Computed values

Ru(0001) surface covered by disordered RuO2 with 3.8 OH/nm² (Ru native-oxide model), H2 adsorbed on a full inhibitor layer of acetic acid (bound by AcOH + OH* → C2H3O2* + H2O; 3.8 per nm²), 1.57 nm² cell
functional: r²SCAN+rVV10
remark: one patch of a glass that a learned potential made
shortest adsorbate–surface H–Ru distance (H of the adsorbate, Ru of the surface): 1.95 Å
maximum H–H bond extension Δr/r0 in the molecule on adsorption: 7 %
net Bader charge on the adsorbed molecule: 0.09 e

amorphous MoO3 with an OH density of 4.1 nm⁻², as a model of native Mo oxide, reaction Ru(cymene)(chd) → C16H21Ru* + H* (by C-H scission; Ru(cymene)(chd) = (1,3-cyclohexadiene)(p-cymene)ruthenium), 1.46 nm² cell
functional: optB88-vdW//r²SCAN+rVV10
remark: not checked against measurements; its electronic state is in doubt; one patch of a glass that a learned potential made
ΔE, separated reactants → adsorbed products, annealed surface: -1.70 eV